Formula & System & Theory & Remark & Result \\
\hline
bare tetragonal SrTiO3(001), TiO2-ended & ordered monolayer of the alcohol C4H10O (R-OH → RO* + H*, R = butyl, H* on a surface anion) & rev-vdW-DF2 & not checked against measurements; a small difference, which magnifies errors; at one density or more, protons moved, so the layer isn't quite the equation's product & ΔE per added molecule (3.30 → 4.95 molecules/nm², ΔE < 0 favorable) -1.3 eV \\
bare wurtzite ZnO(10-10) & ordered monolayer of the phosphonic acid C2H7O3P (R-PO(OH)2 → RPO3H* + H*, R = ethyl, H* on a surface anion) & rev-vdW-DF2 & not checked against measurements; a small difference, which magnifies errors; at one density or more, a proton has passed between the heads, so the equation gives their average form & ΔE per added molecule (2.98 → 3.98 molecules/nm², ΔE < 0 favorable) -1.8 eV \\
Al(111) (clean surface) & ordered monolayer of the phosphonic acid C6H7O3P (R-PO(OH)2 → RPO3* + H2, R = phenyl) & r2SCAN+rVV10 on rev-vdW-DF2 geometries & not checked against measurements; a thicker slab binds a little more weakly; a small difference, which magnifies errors; at one density or more, the molecules pull a cation off the surface, and may etch it & ΔE per added molecule (4.15 → 4.84 molecules/nm², ΔE < 0 favorable) -8.2 eV \\
bare CoSi2(111), ending in a Si-Co-Si trilayer & ordered monolayer of the carboxylic acid C13H26O2 (R-COOH → RCOO* + ½ H2, R = dodecyl) & BEEF-vdW on rev-vdW-DF2 geometries & not checked against measurements; a small difference, which magnifies errors; at one density or more, includes a rearrangement of the surface & ΔE per added molecule (4.10 → 5.47 molecules/nm², ΔE < 0 favorable) 3.8 eV \\
Nb(110) (clean surface) & ordered monolayer of the thiol C6H6S (R-SH → RS* + ½ H2, R = phenyl) & r2SCAN+rVV10 on rev-vdW-DF2 geometries & not checked against measurements; a small difference, which magnifies errors; at one density or more, a ring has leant over, and binds through its carbons & ΔE per added molecule (3.72 → 4.34 molecules/nm², ΔE < 0 favorable) -1.2 eV \\
bare monoclinic ZrO2(001) & ordered monolayer of the phosphonic acid C18H39O3P (R-PO(OH)2 → RPO3H* + H*, R = octadecyl, H* on a surface anion) & r2SCAN+rVV10 on rev-vdW-DF2 geometries & not checked against measurements; the surface may rebuild to a lower form; a small difference, which magnifies errors; at one density or more, includes a rearrangement of the surface; at one density or more, protons moved, so the layer isn't quite the equation's product & ΔE per added molecule (2.48 → 3.73 molecules/nm², ΔE < 0 favorable) -4.3 eV \\
clean monoclinic WO$_{3}$(001) & ordered monolayer of the thiol C7H8S (R-SH → RS* + H*, R = benzyl, H* on a surface anion) & r2SCAN+rVV10 on rev-vdW-DF2 geometries & not checked against measurements; a small difference, which magnifies errors; at one density or more, protons moved, so the layer isn't quite the equation's product & ΔE per added molecule (1.84 → 3.69 molecules/nm², ΔE < 0 favorable) -1.6 eV \\
unfunctionalized RuAl(110) & ordered monolayer of the carboxylic acid C7HF5O2 (R-COOH → RCOO* + ½ H2, R = pentafluorophenyl) & BEEF-vdW on rev-vdW-DF2 geometries & not checked against measurements; r2SCAN+rVV10's magnetism here may be an artefact; a small difference, which magnifies errors & ΔE per added molecule (2.66 → 3.19 molecules/nm², ΔE < 0 favorable) -2.2 eV; ΔE per added molecule (3.19 → 3.99 molecules/nm², ΔE < 0 favorable) -1.9 eV \\
bare Pd(111) & ordered monolayer of the phosphonic acid C10H6F17O3P (R-PO(OH)2 → RPO3H* + ½ H2, R = 1H,1H,2H,2H-perfluorodecyl) & rev-vdW-DF2 & not checked against measurements; r2SCAN+rVV10's magnetism here may be an artefact; a small difference, which magnifies errors; at one density or more, without spin, though the layer may be magnetic & ΔE per added molecule (2.54 → 3.05 molecules/nm², ΔE < 0 favorable) -2.1 eV \\
bare NiAl(110) & ordered monolayer of the thiol C12H23F3S (R-SH → RS* + ½ H2, R = 12,12,12-trifluorododecyl) & r2SCAN+rVV10 on rev-vdW-DF2 geometries & not checked against measurements; a small difference, which magnifies errors & ΔE per added molecule (2.89 → 3.46 molecules/nm², ΔE < 0 favorable) -1.9 eV; ΔE per added molecule (3.46 → 4.33 molecules/nm², ΔE < 0 favorable) -2.1 eV \\
adsorbate-free rutile-type SnO$_{2}$(110) & ordered monolayer of the carboxylic acid C12H24O3 (R-COOH → RCOO* + H*, R = 11-hydroxyundecyl, H* on a surface anion) & rev-vdW-DF2 & not checked against measurements; sensitive to the slab's thickness; a small difference, which magnifies errors & ΔE per added molecule (2.33 → 3.11 molecules/nm², ΔE < 0 favorable) -2.8 eV \\
adsorbate-free rutile-type TiO$_{2}$(110) & ordered monolayer of the carboxylic acid C13H26O2 (R-COOH → RCOO* + H*, R = dodecyl, H* on a surface anion) & r2SCAN+rVV10 on rev-vdW-DF2 geometries & not checked against measurements; sensitive to the slab's thickness; a small difference, which magnifies errors & ΔE per added molecule (2.61 → 3.49 molecules/nm², ΔE < 0 favorable) -2.3 eV \\
Ta(110) (clean surface) & ordered monolayer of C6H6O (R-OH → RO* + ½ H2, R = phenyl) & BEEF-vdW on rev-vdW-DF2 geometries & not checked against measurements; a small difference, which magnifies errors; at one density or more, a ring has leant over, and binds through its carbons & ΔE per added molecule (3.72 → 4.35 molecules/nm², ΔE < 0 favorable) -0.6 eV; ΔE per added molecule (4.35 → 5.21 molecules/nm², ΔE < 0 favorable) -1.0 eV \\
(0001) face of 4H-SiC fully covered with OH, one on each surface Si atom & ordered monolayer of the silanetriol C2H8O3Si (O-H* + R-Si(OH)3 → O-Si(OH)2R* + H2O, R = ethyl) & BEEF-vdW on rev-vdW-DF2 geometries & not checked against measurements; on the hexagonally stacked one of this polytype's two terraces; the silanes aren't cross-linked; a small difference, which magnifies errors & ΔE per added molecule (3.49 → 4.07 molecules/nm², ΔE < 0 favorable) 0.9 eV; ΔE per added molecule (4.07 → 4.88 molecules/nm², ΔE < 0 favorable) 3.8 eV \\
bare Ag(111) & ordered monolayer of the thiol C6HF5S (R-SH → RS* + ½ H2, R = pentafluorophenyl) & rev-vdW-DF2 & not checked against measurements; without the metal adatoms that real thiolates bind; a small difference, which magnifies errors & ΔE per added molecule (2.78 → 3.47 molecules/nm², ΔE < 0 favorable) -1.0 eV; ΔE per added molecule (3.47 → 3.97 molecules/nm², ΔE < 0 favorable) -0.4 eV \\
bare GaN(10-10) & ordered monolayer of the phosphonic acid C18H39O3P (R-PO(OH)2 → RPO3H* + H*, R = octadecyl, H* on a surface anion) & rev-vdW-DF2 & not checked against measurements; a small difference, which magnifies errors; at one density or more, protons moved, so the layer isn't quite the equation's product & ΔE per added molecule (2.43 → 3.04 molecules/nm², ΔE < 0 favorable) -6.8 eV; ΔE per added molecule (3.04 → 4.06 molecules/nm², ΔE < 0 favorable) -3.0 eV \\
hydroxylated (0001) surface of α-Al$_{2}$O$_{3}$ with a bridging OH coverage of 15.3 per nm² & ordered monolayer of the aminosilane C10H12F5NSi (O-H* + R-SiMe2(NMe2) → O-SiMe2R* + HNMe2, R = pentafluorophenyl) & BEEF-vdW on rev-vdW-DF2 geometries & not checked against measurements; a small difference, which magnifies errors & ΔE per added molecule (2.04 → 2.56 molecules/nm², ΔE < 0 favorable) 1.6 eV \\
Ti(0001) (clean surface) & ordered monolayer of the amine C18H39N (R-NH2 → RNH2*, R = octadecyl) & BEEF-vdW on rev-vdW-DF2 geometries & not checked against measurements; r2SCAN+rVV10's magnetism here may be an artefact; a small difference, which magnifies errors; at one density or more, without spin, though the layer may be magnetic & ΔE per added molecule (3.85 → 4.49 molecules/nm², ΔE < 0 favorable) -1.7 eV; ΔE per added molecule (4.49 → 5.39 molecules/nm², ΔE < 0 favorable) -1.8 eV \\
bare W(110) & ordered monolayer of the sulfonic acid C18H38O3S (R-SO3H → RSO3* + ½ H2, R = octadecyl) & r2SCAN+rVV10 on rev-vdW-DF2 geometries & not checked against measurements; a small difference, which magnifies errors & ΔE per added molecule (3.54 → 4.04 molecules/nm², ΔE < 0 favorable) -4.4 eV; ΔE per added molecule (4.04 → 4.72 molecules/nm², ΔE < 0 favorable) -5.0 eV \\
Pt(111) (clean surface) & ordered monolayer of the carboxylic acid C12H24O3 (R-COOH → RCOO* + ½ H2, R = 11-hydroxyundecyl) & BEEF-vdW on rev-vdW-DF2 geometries & not checked against measurements; a small difference, which magnifies errors & ΔE per added molecule (3.75 → 4.28 molecules/nm², ΔE < 0 favorable) 0.8 eV; ΔE per added molecule (4.28 → 5.00 molecules/nm², ΔE < 0 favorable) -0.9 eV \\
hydrogen-terminated germanium (111) surface with a single hydrogen atom on every outermost germanium atom & ordered monolayer of the alkyne C8H6 (Ge-H* + R-C≡CH → Ge-CH=CHR*, R = phenyl) & BEEF-vdW on rev-vdW-DF2 geometries & not checked against measurements; a small difference, which magnifies errors & ΔE per added molecule (3.61 → 4.81 molecules/nm², ΔE < 0 favorable) -1.3 eV \\
Re(0001) (clean surface) & ordered monolayer of the phosphonic acid C10H6F17O3P (R-PO(OH)2 → RPO3H* + ½ H2, R = 1H,1H,2H,2H-perfluorodecyl) & optB88-vdW on rev-vdW-DF2 geometries & not checked against measurements; a small difference, which magnifies errors & ΔE per added molecule (2.54 → 3.05 molecules/nm², ΔE < 0 favorable) -4.1 eV; ΔE per added molecule (3.05 → 3.81 molecules/nm², ΔE < 0 favorable) -3.8 eV \\
Ir(111) (clean surface) & ordered monolayer of the phosphonic acid C12H27O3P (R-PO(OH)2 → RPO3* + H2, R = dodecyl) & BEEF-vdW on rev-vdW-DF2 geometries & not checked against measurements; a thicker slab probably binds a little more strongly; a small difference, which magnifies errors & ΔE per added molecule (3.93 → 4.49 molecules/nm², ΔE < 0 favorable) -0.3 eV; ΔE per added molecule (4.49 → 5.24 molecules/nm², ΔE < 0 favorable) 0.3 eV \\